{"formula": "WMoSSe3", "sg": "Pmn2_1", "xc": "PBE+D3(BJ)", "bulk elastic modulus [GPa]": 58}
{"formula": "Sc9Al6C2N13", "sg": "Cm", "case": "close dopant pair", "xc": "DFT-PBE", "remark": "doubtful: it includes the strain energy of another functional's geometry", "pair interaction energy (negative = attractive) [eV]": -0.473}